crystal, space group, functional, longitudinal speed of sound in a polycrystal [km/s], transverse speed of sound in a polycrystal [km/s], elastic Debye temperature [K]
YRu, P6₃/mmc, DFT (PBEsol), 4.791, 2.397, 284.3